Calculations on Sn_Ta in C15 TaCr2 (1 out of 8) with r2SCAN yield a ΔE_sub of 0.74 eV.

With PET-OMAD-S (machine-learned potential), we obtain for Sn_Al (site 4 of 4) in Sc3InAl4N8 (Cm) (1 out of 8) a ΔE_sub of 3.58 eV.

Calculations on P_O (next to 2 Ta) in pyrochlore Ca2Ta2O7 (1 out of 28) with r2SCAN+D3(BJ)-ATM yield a ΔE_sub of 8.46 eV.

With r2SCAN, we obtain for Si_Ga in Hf6CuGa2 (P-62m) (1 out of 6) (remark: doubtful) a ΔE_sub of -0.59 eV.

Calculations on boron at the copper position in stannite copper zinc germanium sulfide (1 in 8) with PET-OMat-S (machine-learned potential) yield a ΔE_sub of 2.51 eV.

With rMS-RPBEl, we obtain for Cl_Te (site 2 of 4) in GeBi4Te7 (P-3m1) (1 out of 21) (remark: doubtful: it includes the strain energy of another functional's geometry) a ΔE_sub of -0.05 eV.

With r2SCAN, we obtain for Bi_Se (site 1 of 3) in a sheet of Hf2PtS3Se3 (1 out of 9) a ΔE_sub of 1.98 eV.

Calculations on Ir substituting for Co in MgTaRuCo (F-43m) (1 in 8) with LDA (remark: doubtful: it includes the strain energy of another functional's geometry) yield a ΔE_sub of -0.97 eV.

Calculations on Sb_Se (next to 6 Ge) in Sn2Ge5Se2Te5 (Cm) (1 out of 6) with TM (remark: doubtful: it includes the strain energy of another functional's geometry) yield a ΔE_sub of 0.84 eV.

Calculations on Lu_Y in MgYAg6 (C2/m) (1 out of 4) with HSE06 yield a ΔE_sub of 0.03 eV.

With r2SCAN, we obtain for Bi substituting for Si in BaSi2 (P4332) (1 in 32) a ΔE_sub of 0.49 eV.

Calculations on Se substituting for Sb (site 2 of 8) in Ga5Al3Sb8 (Cm) (1 in 24) with r2SCAN+D3(BJ)-ATM (remark: doubtful) yield a ΔE_sub of 0.11 eV.

Calculations on Hg_Al in MnAl (P4/mmm) (1 out of 16) with BEEF-vdW (remark: doubtful: it includes the strain energy of another functional's geometry) yield a ΔE_sub of 2.41 eV.

Calculations on Zn_Si in CrB-type ZrSi (1 out of 12) with PBEsol yield a ΔE_sub of 1.01 eV.

With LDA, we obtain for Ga substituting for Ge in Ti5Ge3 (P-31m) (1 in 18) (remark: doubtful: it includes the strain energy of another functional's geometry) a ΔE_sub of 0.64 eV.

With r2SCAN, we obtain for S_Se (site 1 of 3) in Cd5HgSe3Te3 (P3m1) (1 out of 9) a ΔE_sub of 0.04 eV.

With vdW-DF-cx, we obtain for Zr substituting for Nb (site 1 of 2) in NbS3-I (P-1) (1 in 8) (remark: doubtful: it includes the strain energy of another functional's geometry) a ΔE_sub of -1.72 eV.

With r2SCAN+D3(BJ), we obtain for Rh_Zr in CdI2-type ZrTe2 (1 out of 9) a ΔE_sub of 2.66 eV.

With r2SCAN, we obtain for Ca_Sr (site 1 of 2) in LiSr3Ru2O9 (P-3) (1 out of 9) (remark: doubtful: the cell's symmetry or starting geometry may have kept it from a lower structure) a ΔE_sub of 0.49 eV.

Calculations on Ni_Zn in Pd8AuZn2 (Immm) (1 out of 6) with PBEsol yield a ΔE_sub of 1.65 eV.

With BLYP, we obtain for I_S (site 2 of 3) in wurtzite-stannite Cu2ZnSiS4 (1 out of 16) (remark: doubtful: it includes the strain energy of another functional's geometry) a ΔE_sub of 2.68 eV.

Calculations on Pt substituting for Hg in cinnabar-type HgSe (P3221) (1 in 12) with HSE06 (remark: doubtful: it includes the strain energy of another functional's geometry) yield a ΔE_sub of 0.88 eV.

With HSE06, we obtain for Se_Sb (site 6 of 8) in ordered In0.75Ga0.25Sb (Cm) (1 out of 24) (remark: doubtful) a ΔE_sub of -0.13 eV.

Calculations on Hf substituting for Ca (next to 6 As and 6 Cu) in Ca3Cu2Ni2As4 (P-3m1) (1 in 9) with SevenNet-0 (machine-learned potential) yield a ΔE_sub of 0.81 eV.